DFT results

CaLaO2 (P4/nmm); r2SCAN; volume per atom 15.6 A^3/atom